First-principles data

single Pt atom on free-standing ML 1H-MoS2 with an in-plane S divacancy, both vacancies in the top face at adjacent sites, at the first-order saddle point of the penetration path
functional: r2SCAN+rVV10
height above the sheet's mid-plane: 0.13 Å
Bader charge of Pt: -0.36 e
Hirshfeld moment of Pt: 0.01 μB
net spin moment: 0 μB
shortest Pt-S distance: 2.25 Å
shortest Pt-Mo distance: 2.44 Å

moly disilicide (space group I4/mmm, #139), fluorine displaced off-center from the molybdenum lattice site
functional: RPBE
remark: not checked against measurements
formation energy relative to that of F's most stable site (extreme Mo-rich limit, where a native defect costs no energy): 4.75 eV
formation energy relative to that of F's most stable site (extreme Si-rich limit, where a native defect costs no energy): 0.00 eV
formation energy relative to that of F's most stable site (chemical potentials midway between their two extremes): 0.73 eV

CsCl-type RuAl bicrystal misoriented by 35.4° with Al-for-Ru substitution at its asymmetric Σ27 (1 -4 1)/(-11 -4 5) boundary, energetically preferred among the arrangements tried, N_antisite/A = 7.06 nm⁻²
functional: DFT-r2SCAN
remark: not checked against measurements; a lower structure may exist; may depend on the cell's size
segregation energy from a substitutional site in bulk RuAl (negative if bound) (mean per antisite atom): -0.73 eV

an extra Al atom in amorphous Si4O5N2, Fermi level at mid-gap
functional: PBEsol on r2SCAN geometries
remark: not checked against measurements; a learned potential made the glass
most stable charge state: 1 e

isolated Mg atom on defective free-standing ML 1T-ZrS2 (one V_S, upper S sublayer)
functional: rev-vdW-DF2 on r2SCAN+rVV10 geometries
remark: the same calculation in r2SCAN+rVV10 missed its lab check
energy relative to the free atom (at the transition state for passing through): 0.60 eV
energy relative to an adatom on the pristine sheet (at the transition state for passing through): 2.31 eV

reaction Ru(Me-amd)2(CO)* → Ru(Me-amd)2* + CO* on Ru/Si-terminated CsCl-type RuSi(110), Me-amd: N,N'-dimethylacetamidinate
functional: harmonic transition-state theory on rev-vdW-DF2
remark: this method missed its lab check on barriers
log10 of the forward rate constant in s⁻¹ (200 °C): 1.0
log10 of the forward rate constant in s⁻¹ (300 °C): 3.2
log10 of the forward rate constant in s⁻¹ (400 °C): 4.8
log10 of the backward rate constant in s⁻¹ (300 °C, per site at unit coverages): -0.3

wurtzite Al0.67Sc0.33N doped with 16.7% B on the cation sites, 0 GPa, Al24Sc16B8N48 quasirandom supercell, single configuration, one polar domain
functional: r2SCAN+rVV10
remark: not checked against measurements
piezoelectric constant e33: 2.50 C/m²
piezoelectric constant e31: -0.65 C/m²
piezoelectric constant e15: -0.18 C/m²
piezoelectric constant e31,f of a clamped film: -2.18 C/m²

CH3CCHCCH2* → CH2CCHCCH2* + H* on the Al-terminated θ-CuAl2(001) surface
functional: harmonic transition-state theory on rev-vdW-DF2
remark: this method missed its lab check on barriers
log10 of the forward rate constant in s⁻¹ (200 °C): 2.9
log10 of the forward rate constant in s⁻¹ (300 °C): 4.5
log10 of the forward rate constant in s⁻¹ (400 °C): 5.7
log10 of the backward rate constant in s⁻¹ (300 °C, per site at unit coverages): 8.9

+2 charged peroxide defect (self-trapped holes) in melt-quenched amorphous InGaZnO4 (270 K/ps), in the few-Å vicinity of a VBM O atom, initially threefold coordinated (Ga 1.82 Å, Zn 1.86 Å, In 2.24 Å)
functional: DFT-r2SCAN
remark: a learned potential made the glass; not checked against measurements, and a related check on crystals missed; one site in one model; the holes would rather be in the valence band
transition level below conduction band (+2/0): 1.73 eV
transition level above valence band (+2/0): -0.25 eV

hydrogen-passivated Si(110) surface with one H per outermost Si atom, F atom (bonded to Si of the surface; one of 2 alike) of reacted XeF2 (split into Xe (with no bond to the surface) and 2 × F (on Si)), areal coverage of 0.80 per square nanometer
functional: r2SCAN ΔSCF on r2SCAN+rVV10 geometries
remark: not checked against measurements; other products may be lower
core-level F 1s binding-energy shift (relative to F bonded to Xe in gaseous XeF2): -1.28 eV
initial-state part of the F 1s shift (relative to F bonded to Xe in gaseous XeF2): -0.01 eV
final-state (screening) part of the F 1s shift (relative to F bonded to Xe in gaseous XeF2): -1.27 eV

gas-phase reaction SnMe3(OSiH3) → SnMe2(OSiH3) + Me
functional: a collision-limit estimate on ωB97M(2)//PBE0-D3(BJ)
remark: not checked against measurements
log10 of an upper bound on the high-pressure rate constant in s⁻¹ (200 °C): -14.6
log10 of an upper bound on the high-pressure rate constant in s⁻¹ (300 °C): -8.9
log10 of an upper bound on the high-pressure rate constant in s⁻¹ (400 °C): -4.9

quartz (silicon(IV) oxide) (space group P3221, #154), interstitial Zr (Zr_i) diffusion, path: the lowest for long-range travel along one line, charge +2
functional: DFT-HSE06
remark: not checked against measurements
migration barrier: 0.38 eV
migration volume (positive if pressure raises the barrier): 9.5 Å³

RhSi growth on the Si-terminated (011) surface of MnP-type RhSi (lattice parameters b < a < c) by thermal ALD with Rh(CH2CHCH2)(CO)2 first and SiH3Cl second, doses: 10 Pa for 2 s then 100 Pa for 10 s, with 5 s purges
functional: a mean-field microkinetic model on r2SCAN+rVV10//rev-vdW-DF2 (worse than guessing on published processes)
remark: this model missed its lab check; growth from the precursor alone may be false; the model has no sink for the precursor's carbon, so any that stays limits growth; some by-products' volatility is assumed; unlimited, CVD-like growth from an endless supply of gas, with solid C favoured; the amount may depend on the film's assumed reach
net Rh growth per cycle (400 °C): 16 atoms/nm²
net Si growth per cycle (400 °C): 22 atoms/nm²

clean TiN(100), reaction C4H9S* → C4H9* + S* at a full inhibitor layer of butanethiol (bound by BuSH → C4H9S* + ½ H2; 5.6 per nm²), 1.78 nm² supercell
functional: rev-vdW-DF2//r2SCAN+rVV10
remark: r2SCAN+rVV10 missed its lab check on layers' densities and losses
activation barrier: 2.46 eV

β-Si3N4(0001), surface coverage 6.0 NH2 nm⁻² and 6.0 NH nm⁻², reaction N-H* + SiH(NMe2)3 → N-SiH(NMe2)2* + HNMe2 (first ligand exchange), 1.50 nm² surface cell
functional: transition-state theory on ωB97M-V//r2SCAN+rVV10
remark: r2SCAN+rVV10 missed its lab check on barriers
log10 of the rate constant of crossing the barrier in s⁻¹ (from the adsorbed state, 100 °C): -7.7
log10 of the rate constant of crossing the barrier in s⁻¹ (from the adsorbed state, 200 °C): -3.4
log10 of the rate constant of crossing the barrier in s⁻¹ (from the adsorbed state, 300 °C): -0.7
log10 of the rate constant of crossing the barrier in s⁻¹ (from the adsorbed state, 400 °C): 1.3

H_ad–Hf_W complex, free-standing 2H-phase WS2 single layer
functional: DFT-HSE06
remark: depends on the cell's size; the same atoms are lower as another defect; such values missed their lab check
transition level above valence band (+1/0): -0.15 eV
transition level below conduction band (+1/0): 2.51 eV
transition level relative to the vacuum level (+1/0): -6.26 eV

hydroxylated monoclinic HfO2(-111) with 2.3 terminal and 2.3 bridging OH/nm², reaction O-H* + SiMe3Cl → O-SiMe3* + HCl (first ligand exchange), 1.31 nm² surface cell
functional: transition-state theory on ωB97M-V//r2SCAN+rVV10
remark: r2SCAN+rVV10 missed its lab check on barriers; a lower path may exist; the saddle may be that of another motion
log10 of the rate constant of crossing the barrier in s⁻¹ (from an intermediate, 100 °C): -2.0
log10 of the rate constant of crossing the barrier in s⁻¹ (from an intermediate, 200 °C): 1.2
log10 of the rate constant of crossing the barrier in s⁻¹ (from an intermediate, 300 °C): 3.3
log10 of the rate constant of crossing the barrier in s⁻¹ (from an intermediate, 400 °C): 4.7

Si-N bond scission by aqueous H2SO4 in Si(NH2)3-N(SiH3)2 (a model cluster for Si3N4), explicit solvation by 3 extra waters, 1 molar etchant in preassociated form, associative channel
functional: PBE0-D3(BJ)/SMD//B3LYP-D4
remark: this method missed its lab check
Gibbs energy of the reactant complex relative to the separated reactants (25 °C): -40.1 kJ/mol
Gibbs energy of the first transition state relative to the separated reactants (Si-O forms, 25 °C): -18.0 kJ/mol
Gibbs energy of the first intermediate relative to the separated reactants (adduct, 25 °C): -45.8 kJ/mol
Gibbs energy of the second intermediate relative to the separated reactants (adduct, 25 °C): -93.1 kJ/mol
Gibbs energy of the third transition state relative to the separated reactants (H transfer, 25 °C): -94.4 kJ/mol
Gibbs energy of the third intermediate relative to the separated reactants (adduct, 25 °C): -94.8 kJ/mol

a-In-Zn-O (cation ratio In:Zn = 1:5), Zn atom (with a share of the trapped electrons; neighbours O at 1.89, 1.92 and 2.05 Å; nearest metal Zn at 2.77 Å; 2.34 Å from the defect) at interstitial H (charge -1; as a hydroxyl; nearest metals Zn at 2.3 Å, Zn at 2.3 Å, In at 2.5 Å, Zn at 2.6 Å and Zn at 2.6 Å)
functional: DFT-r2SCAN
remark: a learned potential made the glass; it may ionize in a larger cell; metals trap two of the electrons, and in HSE06 such forms are almost never as stable as charge +1; includes a lasting rearrangement of the glass
gain of s electrons in the atom's sphere (relative to the same atom without the defect): 0.05

gaseous AlMe2(CF3), name: dimethyl(trifluoromethyl)aluminium
functional: ωB97M-V//ωB97X-D3(BJ)
change in the cation's energy on relaxing from the neutral's geometry: -1.26 eV

gas-phase reaction Hf(CH2Ph)(NMe2)3 → Hf(NMe2)3 + CH2Ph
functional: r2SCAN-D4//PBE0-D3(BJ)
remark: not checked against measurements
bond dissociation enthalpy at 298 K: 274.1 kJ/mol

B-ditantalum pentoxide (space group C2/c, #15), Sr incorporated on the Ta sublattice, under the most favourable growth conditions for the dopant, Δμ_Sr = -7.14 eV and Δμ_Ta = -8.07 eV relative to the elemental phases
functional: r2SCAN with HSE06 band edges
remark: not converged with the cell's size; not checked against measurements
formation energy with Fermi level at valence band top (charge -3): 11.59 eV
formation energy with Fermi level in mid gap: 4.48 eV

monoclinic zirconium(IV) oxide (space group P21/c, #14), Mg interstitial defect
functional: DFT-HSE06
remark: a lower state may be missing; a charge may not be stable; the host's gap may be too narrow; this method missed its lab check
transition level above valence band (+2/+1): 4.75 eV
transition level below conduction band (+2/+1): 0.52 eV
transition level above valence band (+1/0): 4.78 eV
transition level below conduction band (+1/0): 0.48 eV

organosilica glass (SiCOH) with equimolar CH3 and Si (model composition Si22C22O33H66), one Ne atom, at the TS, bottleneck of one cell, d(center–nearest atom) = 1.44 Å in the unperturbed host, guest–host d_min = 2.37 Å for Ne···H
functional: r2SCAN+rVV10
remark: the glass is a bond-switching model
harmonic wavenumber of the guest with the glass held still (highest mode): 190 cm-1
harmonic wavenumber of the guest with the glass held still (2nd highest mode): 110 cm-1